{"compound": "hydrogen interstitial defect in amorphous In-Sn-Zn oxide of metal composition In:Sn:Zn = 4:1:1", "system": "structure 5, 150 atoms per cell, EF = EC, μ = ½E(H₂)", "method": "DFT-HSE06", "remark": "a learned potential made the glass; not checked against measurements; includes a lasting rearrangement of the glass", "most-stable-site formation energy (charge -1, OH plus two adjacent trapped electrons) [eV]": 0.19}
{"compound": "α-quartz silicon dioxide", "system": "interstitial Li atom adjacent to Si-site Zr, most stable geometry for each charge state", "method": "DFT-HSE06", "remark": "not checked against measurements", "min eig(Pij), elastic dipole tensor, q = +1, EF − E_VBM = 0 (positive for expansion) [eV]": 0.1, "intermediate principal component of the defect elastic dipole in charge state +1, Fermi energy at the valence-band maximum, positive for a defect that expands the host [eV]": 1.5, "highest principal component of the elastic dipole tensor, P_max (charge state +1, Fermi level at the valence band maximum, positive for expansion of the host) [eV]": 11.2}
{"compound": "zinc blende Zn₀.₆₇Mg₀.₃₃O doped with La on 12.5% of cation sites, charge-compensated by cation vacancies on 6.25% of cation sites", "system": "stress-free, Zn₂₃Mg₁₆La₆O₄₈ SQS supercell, one configuration", "method": "DFT-PBEsol", "remark": "the same calculation in HSE06 missed its lab check", "calculated bandgap energy (counting any defect levels) [eV]": 1.84}
{"compound": "a free-standing (110) film of 8 cation layers cut from monoclinic (P21/c) Hf0.5Zr0.5O2", "system": "Hf and Zr in alternate planes, with 1 × (3 O replaced by 2 N) on each face per 38 Å² cell", "method": "r²SCAN+rVV10", "remark": "not checked against measurements", "cation interlayer relaxation Δd_7,8 vs. bulk (counted from the higher-E_vac surface) [%]": -4.9}
{"compound": "cubic aluminum antimonide", "space_group": "F4̄3m", "system": "Al recoil, T = 0 K, N = 144 atoms, CN = 4 (Sb), PKA direction [0.27 -0.77 1], 48° off the PKA→Sb bond vector, impact parameter b = 1.1 Å to Al 4.2 Å ahead", "method": "r²SCAN molecular dynamics", "remark": "not checked against measurements", "TDE for any surviving defect [eV]": 9.52, "threshold displacement energy for Frenkel pair formation (not necessarily involving the struck atom) [eV]": 9.52}
{"compound": "beryllium interstitial in amorphous Ru₇₀Ta₃₀", "system": "relaxed from the largest voids, site-averaged", "method": "DFT-r2SCAN", "remark": "this method missed its lab check; a learned potential made the glass; some hops end in hardly any well; single hops understate the barrier to diffusion", "migration barrier of the lowest-energy single hop, relative to its starting site [eV]": 1.22}
{"compound": "vapor-phase protolysis Si(CH₃)₃(N(CH₃)₂) + CH₃SH -> Si(CH₃)₃(SCH₃) + HN(CH₃)₂", "method": "PBE0-D3(BJ)//ωB97X-D3(BJ)", "remark": "the same calculation in ωB97M-V missed its lab check on activation energies; part of the path wasn't followed, so the barrier may be higher", "ΔH‡ (298 K, singlet path, vs. separated reactants) [kJ/mol]": 70.8}
{"compound": "CC(O)CC(CF₂)O* → CCCC(CF₂)O* + O* on Al/Cu-terminated η2-CuAl(001) (axes b < c < a)", "method": "optB88-vdW//rev-vdW-DF2", "remark": "not checked against measurements", "reaction energy at infinite separation of the adsorbed species [eV]": -0.92}
{"compound": "TiN(100) (clean surface)", "system": "O atom (bonded to W, and to Ti of the surface) of intact adsorbed WOCl4, coverage = 0.86/nm2", "method": "RPBE ΔSCF on r²SCAN+rVV10 geometries", "remark": "not checked against measurements", "ΔBE(O 1s) vs. O bonded to W in WOCl₄(g) (adsorbate-free surface work function Φ added) [eV]": -5.87}
{"compound": "substitutional Mg on an Al site near the amorphous Al₂O₃/amorphous InGaZnO₄ interface", "system": "0.5 Å from interface 2 in a-Al₂O₃, coordinated by 4 O", "method": "DFT-HSE06", "remark": "one site in one model; a metastable level; not converged with the cell's size; this method missed its lab check; includes rebonding", "vertical defect level above the valence band edge of amorphous InGaZnO₄, charge state 0 to -1 [eV]": 3.10, "Franck-Condon shift in the final state of the 0 → -1 charge transition [eV]": 1.94, "ΔQ = (Σ mi ΔR_i²)^½ between charge states 0 and -1 [amu^½ Å]": 13.3}
{"compound": "subsurface interstitial N in the ferromagnetic Ni(111) slab", "system": "N coverage 4.2 atoms/nm² (2 per cell), most weakly bound atom at its most stable site 2.15–4.3 Å below the surface, the rest staying adsorbed", "method": "rev-vdW-DF2", "vertical position of N above the clean surface's outermost atoms [Å]": -2.94, "d_min(N–Ni) [Å]": 1.83, "distance from N to its nearest N neighbor in the adlayer [Å]": 4.36, "N Bader charge [e]": -0.95, "change in slab magnetic moment Δμ [Bohr magnetons]": -4.5}
{"compound": "a-InGaZnO₄ (6.9 OH/nm²)", "system": "band of the bend of OH bonded to two Zn (the highest in wavenumber of 3 such; one mode per cell) at the reacting site before the step O-MoO2Cl* + H2O → O-MoO2(OH)* + HCl (earlier: MoO2Cl2 binds at O-H and loses Cl as HCl), simulation cell of 1.2 nm²", "method": "DFT-PBEsol", "remark": "not checked against measurements; one small patch, and a learned potential made the glass", "infrared band strength per cell for out-of-plane polarisation [km/mol]": 3.7}
{"compound": "a single Ir adatom on Fe(100)", "method": "transition-state theory on RPBE", "remark": "the same calculation in r2SCAN+rVV10 missed its lab check on barriers; the prefactor is assumed, and may be tenfold off", "rate constant kex(25 °C) per path for exchange with a surface atom [s⁻¹]": 0.00017, "rate constant kex(100 °C) per path for exchange with a surface atom [s⁻¹]": 0.45, "rate constant kex(250 °C) per path for exchange with a surface atom [s⁻¹]": 3900, "rate constant kex(400 °C) per path for exchange with a surface atom [s⁻¹]": 650000}
{"compound": "gaseous B(OH)2", "system": "name: dihydroxoboron", "method": "binary-encounter-Bethe (BEB) theory on G0W0 levels//ωB97X-D3(BJ)", "remark": "not checked against measurements", "electron-impact total ionization cross section (TICS) at 70 eV [Å²]": 5.66, "electron-impact total ionization cross section (TICS) at 100 eV [Å²]": 5.72, "electron-impact total ionization cross section (TICS) at 200 eV [Å²]": 4.81, "electron-impact total ionization cross section (TICS) at 500 eV [Å²]": 2.97, "electron-impact total ionization cross section (TICS) at 1000 eV [Å²]": 1.84}
{"compound": "Ga-Zn-O in the amorphous phase (Ga:Zn at. ratio 1:1)", "system": "O atom (bonded to 2 Ga and 1 Zn; 2.89 Å from the defect) at interstitial H (charge +1; as a hydroxyl; nearest metals Ga at 2.4 Å, Ga at 2.5 Å, Ga at 2.6 Å, Zn at 2.9 Å and Zn at 3.1 Å)", "method": "LAK on r²SCAN geometries", "remark": "such values missed their lab check; a learned potential made the glass; includes a lasting rearrangement of the glass", "¹⁷O quadrupole coupling C_Q (eQV_zz/h) [MHz]": 5.33}
{"compound": "GeO₂ with an amorphous structure", "system": "reaction Ge-O + HCl → Ge-Cl + H-O of one molecule with one Ge-O bond, single reaction site picked for a low TS: breaking bond 1.75 Å, first shell of attacked Ge 4 O, first shell of leaving O 2 Ge, angle at leaving atom 119°", "method": "transition-state theory on r²SCAN+rVV10", "remark": "not checked against measurements; a learned potential made the glass; other bonds change too; may be several orders of magnitude too high; the highest of 3 saddles; rough, as the saddle's unstable mode wasn't resolved; a higher saddle may lie on the way; no tunnelling or back reaction", "log10(k/s⁻¹) at 25 °C, with the molecule already next to the bond": 4.8, "base-10 logarithm of the per-bond reaction rate in s⁻¹ under equilibrium with the gas phase (p = 1 bar, T = 25 °C)": 4.8}